Calculated properties

At the r2SCAN on HSE06 geometries level, a Nb-on-Zr substitution adjacent to a Cl-on-O substitution in monoclinic zirconia (charge +1, spin 1/2, on the O site with 3 Zr at a mean 2.09 Å, about C1 symmetry, nucleus: Cl with 1 Nb at 2.37 Å, 2 Zr at 2.45 to 2.62 Å and 3 O at 2.63 to 2.70 Å, part of the defect, 2.37 Å from the atom with the most spin) (remark: the sign means little, as η is near 1) shows a CQ(³⁵Cl) of -12.5 MHz. According to r2SCAN on HSE06 geometries, Cl on O's site next to Si on Al's site in α-Al2O3 (R-3c) (charge +1, spin 1/2, about C1 symmetry, nucleus: Cl with 3 Al at 2.12 to 2.23 Å and 1 Si at 2.38 Å, part of the defect, 2.38 Å from the atom with the most spin) (remark: this charge is never the stable one; the sign means little, as η is near 1) has a CQ(³⁵Cl) of 13.6 MHz.